amorphous HfO2, reaction Hf-O + H2O → Hf-OH + H-O of one molecule with one Hf-O bond, lowest found in a search over such bonds | PBE0-D3(BJ) on r²SCAN+rVV10 geometries (remark: barely checked against measurements; a learned potential made the glass; probably about 0.2 eV too low, to judge by coupled cluster on molecules; the search is unsure in glasses with a metal; the molecule may have easier ways to react; the attacked bond doesn't fully break) | E<sub>TS</sub> (vs. free gas + empty glass) -0.99 eV
bare TiN(100), reaction MoCl5 → MoCl4* + Cl* at a full inhibitor layer of hexanethiol (bound by HexSH → C6H13S* + ½ H2; 5.6 per nm²), 1.78 nm² cell | r²SCAN+rVV10 (remark: not checked against measurements; from a constrained structure, not a true saddle; the inhibitors move aside, over an unknown barrier; the top may be a constrained point on the way into the layer) | TS energy relative to separated reactants 2.00 eV | E<sub>TS</sub>(inhibited) − E<sub>TS</sub>(uninhibited), each at its best site 7.63 eV
bare ruthenium(0001), reaction [C4H9S]* + HfCpCl3 → Cl* + [C4H9S]Hf(C5H5)Cl2 (HfCpCl3 = trichloro(cyclopentadienyl)hafnium) at a full inhibitor layer of butanethiol (bound by BuSH → C4H9S* + ½ H2; 5.7 per nm²), less one molecule per cell,, surface cell area 1.57 nm² | r²SCAN+rVV10 (remark: not checked against measurements; from a constrained structure, not a true saddle) | TS energy relative to separated reactants 0.92 eV | energy barrier with respect to the adsorbed state 1.51 eV
amorphous Al2O3 with 7.2 OH per nm², reaction [C6H4N3]* + Mo(CO)6 → [C6H4N3]Mo(CO)5* + CO at a full inhibitor layer of benzotriazole (bound by benzotriazole + OH* → C6H4N3* + H2O; 3.6 per nm²), 1.11 nm² cell | rev-vdW-DF2//r²SCAN+rVV10 (remark: not checked against measurements; one patch of a glass that a learned potential made; the slab has a lower form) | TS energy relative to separated reactants 1.33 eV | energy barrier with respect to the adsorbed state 1.82 eV | ΔE<sub>rxn</sub> (separated reactants → adsorbed products) 0.48 eV | reaction energy between isolated reactants and isolated products 0.65 eV
amorphous Si<sub>3</sub>N<sub>4</sub> surface with 4.3 NH<sub>2</sub> nm⁻² and 4.3 NH nm⁻², reaction [C4H10N]H* + Hf(NMe2)4 → [C4H10N]Hf(NMe2)3* + HNMe2 (Hf(NMe2)4 = tetrakis(dimethylamido)hafnium) at a full inhibitor layer of butylamine (bound by BuNH2 → C4H11N*; 1.7 per nm²), surface cell area 1.16 nm² | ωB97M-V//r²SCAN+rVV10 (remark: not checked against measurements; an unconfirmed saddle; its edge-sharing tetrahedra may be unusually reactive; one patch of a glass that a learned potential made; other bonds change too; the slab has a lower form) | TS energy relative to separated reactants -0.44 eV | energy barrier with respect to the adsorbed state 1.01 eV
a-TiO<sub>2</sub> (4.1 OH/nm²), reaction HfCl4 → HfCl4* (between the inhibitors) at a full inhibitor layer of trimethoxy(propyl)silane (bound by Si(nPr)(OMe)3 + H* → SiC5H13O2* + CH4O; 2.0 per nm²), surface cell area 1.46 nm² | rev-vdW-DF2//r²SCAN+rVV10 (remark: not checked against measurements; one patch of a glass that a learned potential made; the top may be a constrained point on the way into the layer) | TS energy relative to separated reactants -0.30 eV | energy barrier with respect to the adsorbed state 0.92 eV
OH-terminated a-MoO<sub>3</sub> (4.1 OH/nm²) as a model for molybdenum native oxide, reaction O-H* + Ru(acac)3 → O-Ru(acac)2* + Hacac (Ru(acac)3 = tris(acetylacetonato)ruthenium), surface cell area 1.46 nm² | HSE06-D3(BJ)//r²SCAN+rVV10 (remark: r2SCAN+rVV10 missed its lab check on barriers; from a constrained structure, not a true saddle; one patch of a glass that a learned potential made) | TS energy relative to separated reactants -0.53 eV
bare tungsten(110), reaction ZrCp(NMe2)3 → C11H22N3Zr* + H* (by C-H scission; ZrCp(NMe2)3 = (cyclopentadienyl)tris(dimethylamido)zirconium), surface cell area 1.13 nm² | r²SCAN+rVV10 (remark: this method missed its lab check on barriers; crowded by its periodic images) | TS energy relative to separated reactants -3.52 eV